formula & symmetry & system & functional & remark & result \\
\hline
MgO & Fm-3m & Ni on Mg's site, charge +1, spin 1/2, about D4h symmetry, nucleus: Mg with 6 O at 2.07 to 2.31 Å, 4.25 Å from the atom with the most spin, mean of 4 alike & r2SCAN on HSE06 geometries & - & ²⁵Mg quadrupolar coupling constant C$_{Q}$ 6.97 MHz; integrated spin magnetization in the atom's Voronoi volume 0.001 electrons \\
sapphire (aluminum oxide) & - & magnesium–copper complex (Mg$_\text{Al}$–Cu$_\text{i}$), charge -1, spin 1/2, about C3 symmetry, nucleus: Mg with 6 O at 1.91 to 2.20 Å, part of the defect, 2.48 Å from the atom with the most spin & hybrid DFT (HSE06) & this charge is never the stable one & ²⁵Mg quadrupolar coupling constant C$_{Q}$ 13.1 MHz; EFG asymmetry (V$_{xx}$ − V$_{yy}$)/V$_{zz}$ 0.00; integrated spin magnetization in the atom's Voronoi volume 0.001 electrons \\
diamond (carbon) & - & magnesium–hydrogen complex (Mg$_\text{C}$–H$_\text{i}$), charge 0, spin 1/2, about Cs symmetry, nucleus: Mg with 1 H at 1.56 Å and 10 C at 1.80 to 2.49 Å, part of the defect, 1.8 Å from the atom with the most spin & DD-PBE0 on HSE06 geometries & the sign means little, as η is near 1 & ²⁵Mg quadrupolar coupling constant C$_{Q}$ -29.4 MHz \\